DFT results

Crystal & Symmetry & Case & Theory & Remark & Quadrupole coupling constant e²qQ/h of ⁹⁵Mo [MHz] \\
\hline
monoclinic ZrO2 & P21/c & Mo on Zr's site, charge -1, spin 3/2, about C1 symmetry, nucleus: Mo with 6 O at 2.03 to 2.25 Å, part of the defect and with the most spin & DD-PBE0 on HSE06 geometries & not checked against measurements & -1.14 \\